When a neutral Ag-on-Pd antisite (next to 2 Ag and 10 Pd) in Pd7Ag [Fm-3m] (32-atom cell, Pd-rich) is calculated with MS1 (remark: doubtful: it includes the strain energy of another functional's geometry), the formation energy E<sub>f</sub> is -0.12 eV.

We ran hybrid DFT (HSE06) on a neutral Si vacancy (site 7 of 10) in SnSi10C [Pm] (48-atom cell, from the pure elements) (remark: doubtful: it includes the strain energy of another functional's geometry) and found that its formation energy E<sub>f</sub> is 4.16 eV.

We ran optB88-vdW on a Ti<sub>Te</sub><sup>×</sup> center (site 2 of 4) in Hf<sub>3</sub>TiSe<sub>4</sub>Te<sub>4</sub> [P3m1] (36-atom supercell, referenced to the pure elements) (remark: doubtful: it includes the strain energy of another functional's geometry) and found that its formation energy E<sub>f</sub> is 3.21 eV.

When a v<sub>O</sub><sup>×</sup> center (next to 1 As) in stillwellite-type BaBAsO<sub>5</sub> (24-atom supercell, referenced to the pure elements) is calculated with DFT (PBEsol), the formation energy E<sub>f</sub> is 2.03 eV.

When an As<sub>P</sub><sup>×</sup> center (site 4 of 4) in In<sub>6</sub>AlP<sub>4</sub>As<sub>3</sub> [Cm] (42-atom supercell, referenced to the pure elements) is calculated with SevenNet-l3i5 (machine-learned potential), the formation energy E<sub>f</sub> is 0.01 eV.

We ran MACE-MPA-0 (machine-learned potential) on a v<sub>Ag</sub><sup>×</sup> center (next to 4 Ag and 4 Zn) in La<sub>3</sub>Ag<sub>3</sub>Zn<sub>8</sub> [C2/m] (28-atom supercell, referenced to the pure elements) and found that its formation energy E<sub>f</sub> is 1.26 eV.

We ran DFT (PBEsol) on a Mo<sub>In</sub><sup>×</sup> center in In<sub>2</sub>SnMoO<sub>8</sub> [Cmmm] (24-atom supercell, referenced to the pure elements) (remark: doubtful) and found that its formation energy E<sub>f</sub> is -0.86 eV.

We ran WC on a neutral S vacancy (site 1 of 3) in a sheet of Pt2S3Se (36-atom cell, from the pure elements) (remark: doubtful: it includes the strain energy of another functional's geometry) and found that its formation energy E<sub>f</sub> is 2.15 eV.

We ran MACE-MPA-0 (machine-learned potential) on a v<sub>B</sub><sup>×</sup> center in GaAl<sub>2</sub>BP<sub>4</sub> [P3m1] (32-atom supercell, referenced to the pure elements) (remark: doubtful: the cell, or its vacuum, may be too small for this result) and found that its formation energy E<sub>f</sub> is 0.18 eV.

When a neutral Ta vacancy in HfTaFe4 [F-43m] (24-atom cell, from the pure elements) is calculated with SevenNet-l3i5 (machine-learned potential), the formation energy E<sub>f</sub> is 2.19 eV.

We ran hybrid DFT (HSE06) on a Cl<sub>i</sub><sup>×</sup> center in Ca<sub>2</sub>NiTe<sub>4</sub>O<sub>10</sub>Cl<sub>2</sub> [P-1] (38-atom supercell, referenced to the pure elements) (remark: doubtful: it includes the strain energy of another functional's geometry) and found that its formation energy E<sub>f</sub> is 2.50 eV.

When a v<sub>Mo</sub><sup>×</sup> center (site 1 of 3) in NbW<sub>6</sub>Mo<sub>5</sub> [Immm] (24-atom supercell, referenced to the pure elements) is calculated with DFT (PBEsol), the formation energy E<sub>f</sub> is 4.02 eV.